Calculations on ScTcO4 in I41md with r2SCAN yield a lead of the best altermagnetic order over the best other of -115.2 meV per magnetic atom.

Calculations on Mn2NiGe2 in P-6m2 with r2SCAN yield a lead of the best altermagnetic order over the best other of -175.6 meV per magnetic atom.

With r2SCAN, we obtain for CaMnSiO5 in C2/c a lead of the best altermagnetic order over the best other of -4.8 meV per magnetic atom.

Calculations on TiBO3 in C2/c with r2SCAN yield a lead of the best altermagnetic order over the best other of -17.8 meV per magnetic atom.

Calculations on FeVSiO5 in C2/c with r2SCAN+U yield a lead of the best altermagnetic order over the best other of 0.0 meV per magnetic atom.

With r2SCAN, we obtain for Mn2TiO6 in P42/mnm a lead of the best altermagnetic order over the best other of -8.9 meV per magnetic atom.

With r2SCAN+U, we obtain for GeMoO4 in I41md a lead of the best altermagnetic order over the best other of -61.0 meV per magnetic atom.

With r2SCAN, we obtain for AlOsO4 in P-421m a lead of the best altermagnetic order over the best other of -3.2 meV per magnetic atom.

With r2SCAN+U, we obtain for santarosaite (CuB2O4) a lead of the best altermagnetic order over the best other of -0.1 meV per magnetic atom.